We ran RPBE on a Si dangling bond (backed by two Si and one Ge, a centre of the Pb family) near the interface of SiO2 on Si0.5Ge0.5(001) with the in-plane lattice parameter of the Si0.5Ge0.5 fixed to that of Si (0.9 Å into the Si0.5Ge0.5 from interface 1, total charge 0, reaction: Si-H + H′2 → Si-H′ + HH′) (remark: one path at one site in one model; the products have a lower arrangement; the same calculation in HSE06 missed its lab check) and found that its energy of the final state relative to the neutral passivated site alone and H2 in the gas is 0.48 eV.